First-principles data

Within HSE06+D3, YZnAsS (P3m1) is found to have a calculated smallest direct gap of 2.76 eV and a density of 4.96 g cm⁻³.

ordered Na0.75Li0.25PO3 (#5) was studied in HSE, where its calculated smallest direct gap equals 7.40 eV.